- RhLaSi2 (Cmcm): PET-OMat-S (machine-learned potential) G_VRH 39.03 GPa, E_VRH 104.4 GPa, VRH Poisson's ratio 0.338, polycrystalline longitudinal sound velocity 5.006 km/s, polycrystalline transverse sound velocity 2.476 km/s, Debye temperature ΘD from the average sound velocity 307.8 K
- ordered Cs1.5Rb0.5TeCl4Br2 (P-4m2): PET-MAD-S 1.6 (machine-learned potential) G_VRH 7.05 GPa, E_VRH 17.74 GPa, highest Γ-point phonon frequency of the simulation cell 275.1 1/cm, energy relative to the composition-weighted average of Cs2TeCl4Br2 and Rb2TeCl4Br2 in their I4/mmm forms 0.693 meV/atom, VRH Poisson's ratio 0.259, polycrystalline longitudinal sound velocity 2.428 km/s
- Al3NiTi (Cmcm): MACE-MPA-0 (machine-learned potential) (remark: doubtful: it relaxed to a cell whose proportions differ from the given one's by over 8%) G_VRH 40.60 GPa, E_VRH 109.7 GPa, highest Γ-point phonon frequency of the simulation cell 340.7 1/cm, energy relative to the composition-weighted average of Ti2Al3 and Ni2Al3 in their I4/mmm forms 129.3 meV/atom, VRH Poisson's ratio 0.351, polycrystalline longitudinal sound velocity 6.460 km/s
- Pu2SeS (P4/mmm): r2SCAN (remark: doubtful) G_VRH 38.82 GPa, E_VRH 95.43 GPa, VRH Poisson's ratio 0.229, polycrystalline longitudinal sound velocity 3.304 km/s, polycrystalline transverse sound velocity 1.958 km/s, Debye temperature ΘD from the average sound velocity 222.1 K
- Sr2SCl2 (C2/m): rVV10 G_VRH 12.72 GPa, E_VRH 32.50 GPa, elastic stiffness coefficient c11 60.27 GPa, elastic stiffness coefficient c12 18.07 GPa, elastic stiffness coefficient c13 14.26 GPa, elastic stiffness coefficient c33 25.62 GPa
- MgSc4Ag5 (P4/mmm): PET-OMat-S (machine-learned potential) G_VRH 23.64 GPa, E_VRH 63.95 GPa, elastic stiffness coefficient c11 85.02 GPa, elastic stiffness coefficient c12 63.87 GPa, elastic stiffness coefficient c13 66.27 GPa, elastic stiffness coefficient c33 88.95 GPa
- GaMn2ZrHf3Sb2 (Amm2): PET-OMat-S (machine-learned potential) (remark: not the ground state) G_VRH 26.20 GPa, E_VRH 71.83 GPa, highest Γ-point phonon frequency of the simulation cell 274.9 1/cm, VRH Poisson's ratio 0.371, polycrystalline longitudinal sound velocity 3.685 km/s, polycrystalline transverse sound velocity 1.669 km/s
- AgNiPt2 (P4/mmm): MACE-MPA-0 (machine-learned potential) G_VRH 58.04 GPa, E_VRH 156.1 GPa, elastic stiffness coefficient c11 288.1 GPa, elastic stiffness coefficient c12 86.82 GPa, elastic stiffness coefficient c13 139.4 GPa, elastic stiffness coefficient c33 205.4 GPa
- PdCo5Fe (R3m): MACE-MPA-0 (machine-learned potential) G_VRH 74.23 GPa, E_VRH 195.0 GPa, elastic stiffness coefficient c11 308.4 GPa, elastic stiffness coefficient c12 125.3 GPa, elastic stiffness coefficient c13 95.77 GPa, elastic stiffness coefficient c33 318.3 GPa
- Al10PtNiTi2 (I4/mmm): PET-OMat-S (machine-learned potential) G_VRH 54.77 GPa, E_VRH 140.9 GPa, highest Γ-point phonon frequency of the simulation cell 393.7 1/cm, energy relative to the composition-weighted average of TiNiAl5 and TiPtAl5 in their P4/mmm forms 2.264 meV/atom, VRH Poisson's ratio 0.286, polycrystalline longitudinal sound velocity 6.331 km/s
- Ga2Zr8BC (P422): MACE-MPA-0 (machine-learned potential) G_VRH 42.10 GPa, E_VRH 111.1 GPa, highest Γ-point phonon frequency of the simulation cell 308.6 1/cm, energy relative to the composition-weighted average of Zr4GaB and Zr4GaC in their P4/mcc forms 0.012 meV/atom, VRH Poisson's ratio 0.319, polycrystalline longitudinal sound velocity 4.838 km/s
- Au6CsFrSe4 (C2/m): PET-MAD-S 1.6 (machine-learned potential) G_VRH 5.92 GPa, E_VRH 15.36 GPa, highest Γ-point phonon frequency of the simulation cell 235.3 1/cm, energy relative to the composition-weighted average of FrAu3Se2 and CsAu3Se2 in their P-3m1 forms -0.216 meV/atom, VRH Poisson's ratio 0.298, polycrystalline longitudinal sound velocity 1.582 km/s